gas-phase addition MoO2(acac)2 + Si2H6 → MoO(SiH3O)(SiH3)(acac)2, acac: acetylacetonate; ωB97X-D3(BJ) (remark: a species has a lower, rearranged form); Hirshfeld charge on the Mo in the product 0.78 e; Hirshfeld charge on the Si at the reaction site in the product 0.32 e
the gas-phase reaction Mo((CH3)3CN)2(N(CH3)2)2 + SiH3OH → Mo((CH3)3CNH)((CH3)3CN)(N(CH3)2)2(OSiH3), second reactant: a molecular model of a lone silanol, in its smallest model; surface modeled: silica; ωB97X-D3(BJ); Hirshfeld charge on the Mo in the product 0.84 e